We ran evGW0@r2SCAN on SrMg5Te6 (C2/m) and found that its theoretical electronic band gap is 2.01 eV.
When VAg3Se4 (P-43m) is calculated with DFT-PBEsol, the theoretical electronic band gap is 0.61 eV.
We ran DFT-PBEsol on Ni5AuIn2 (I4/mmm) and found that its theoretical electronic band gap is 0.00 eV.
When the (010) surface of Ga3Al2P2Sb3 (Cm) (6.2 Å film) is calculated with N12-SX, the theoretical electronic band gap is 0.65 eV.
When a GaMg3(11-20) slab (P-6m2) (4.8 Å thin film) is calculated with HISS, the theoretical electronic band gap is 0.00 eV.
When Ga3AlInP3As2 (Cm) is calculated with DFT-PBEsol, the theoretical electronic band gap is 1.11 eV.
We ran PBEsol+DMFT on Ta2Ti2C3 (P-1) and found that its theoretical electronic band gap is 0.00 eV.
When CoMn2S3O3 (Cm) is calculated with DFT-HSE06, the theoretical electronic band gap is 0.00 eV.
We ran DFT-HSE06 on Cs3PSe2S (Cm) and found that its theoretical electronic band gap is 3.03 eV.
When an Al6FeGe2(10-10) slab (P-62m) (11.7 Å thin film) is calculated with DFT-r2SCAN, the theoretical electronic band gap is 0.00 eV.
We ran DFT (LDA) on Ti5Mg (P-6m2) and found that its theoretical electronic band gap is 0.00 eV.
We ran DFT-HSE06 on Mo2WGe4Si2 (Fmm2) and found that its theoretical electronic band gap is 0.00 eV.
When an In2MgSr2(100) slab (P4/mbm) (7.9 Å thin film) is calculated with DFT-HSE06, the theoretical electronic band gap is 0.00 eV.
We ran sX-LDA on an ultrathin sheet of ZnTeMoO6 (P21212) (2 ML) and found that its theoretical electronic band gap is 4.02 eV.
When a Cu2RhSc3(10-10) slab (P-3m1) (11.8 Å thin film) is calculated with optB88-vdW, the theoretical electronic band gap is 0.00 eV.
When WMoP2O8F2 (P-1) is calculated with rMS-RPBEl, the theoretical electronic band gap is 0.00 eV.